{"compound": "amorphous In-Zn oxide (In:Zn = 1:5)", "system": "Zn atom (bonded to 4 O; 3.72 Å from the defect) at an O vacancy (charge 0; the missing O was bonded to 1 In and 3 Zn; nearest metals Zn at 1.3 Å, Zn at 1.5 Å, Zn at 2.1 Å, In at 2.6 Å and In at 3.4 Å)", "method": "HSE06 on r²SCAN geometries", "remark": "such values missed their lab check; a learned potential made the glass; includes a lasting rearrangement of the glass", "⁶⁷Zn quadrupole coupling constant (C_Q) [MHz]": 20.4}
{"compound": "Ga-Zn-O in the amorphous phase (Ga:Zn at. ratio 1:2)", "system": "Zn atom (bonded to 3 O; 3.52 Å from the defect) at interstitial H (charge -1; as a hydroxyl; nearest metals Zn at 2.3 Å, Zn at 2.4 Å, Zn at 2.4 Å, Zn at 2.7 Å and Ga at 2.9 Å)", "method": "r²SCAN", "remark": "such values missed their lab check; a learned potential made the glass; it may ionize in a larger cell; metals trap two of the electrons, and in HSE06 such forms are almost never as stable as charge +1; includes a lasting rearrangement of the glass", "⁶⁷Zn quadrupole coupling constant (C_Q) [MHz]": 52.9, "ηQ": 0.38}
{"compound": "Ga-Zn-O in the amorphous phase (Ga:Zn at. ratio 1:1)", "system": "Zn atom (bonded to 5 O; 3.47 Å from the defect) at an O vacancy holding one H (charge +1; as H on metal; the missing O was bonded to 2 Ga and 1 Zn; nearest metals Zn at 1.9 Å, Ga at 2.0 Å, Ga at 3.1 Å, Zn at 3.3 Å and Zn at 3.5 Å)", "method": "LAK on r²SCAN geometries", "remark": "such values missed their lab check; a learned potential made the glass", "⁶⁷Zn quadrupole coupling constant (C_Q) [MHz]": 13.4}
{"compound": "a-InGaZnO (In:Ga:Zn = 2:1:3)", "system": "Zn atom (bonded to 4 O; 3.64 Å from the defect) at an O vacancy holding one H (charge -1; as H on metal; the missing O was bonded to 2 In, 1 Ga and 1 Zn; nearest metals In at 1.8 Å, In at 2.2 Å, Ga at 2.4 Å, Zn at 2.8 Å and Zn at 3.4 Å)", "method": "HSE06 on r²SCAN geometries", "remark": "such values missed their lab check; a learned potential made the glass; it may ionize in a larger cell; metals trap two of the electrons, and in HSE06 such forms are almost never as stable as charge +1; includes a lasting rearrangement of the glass", "⁶⁷Zn quadrupole coupling constant (C_Q) [MHz]": 13.6}